Calculated properties

crystal	system	theory	internuclear distance of the Sc–F bond [Å]	shortest Sc–OH2 bond length [Å]	d_max(Sc–OH2) [Å]
aqueous [ScF₂(H₂O)₄]⁺ ion	octahedrally coordinated, singlet spin state	B3LYP-D4/C-PCM with no outer waters	1.914	2.187	2.240